DFT results

| Formula | Space group | Functional | Result |
|---|---|---|---|
| BaTi(PO4)2 | P-3m1 | r²SCAN shifted to the HSE06 gap | long-wavelength refractive index 1.79; electronic contribution to the dielectric constant 3.20; 589 nm refractive index 1.83; long-wavelength Δn 0.006; birefringence value (Δn) at λ = 589 nm 0.002; V-number 24 |
| BiInSe3 | R3m | r²SCAN shifted to the HSE06 gap + SOC | long-wavelength refractive index 3.81; electronic contribution to the dielectric constant 14.5; 589 nm refractive index 5.20; long-wavelength Δn 0.090; birefringence value (Δn) at λ = 589 nm 0.101; photon energy at which the direct absorption coefficient reaches 1 μm⁻¹ 0.77 eV |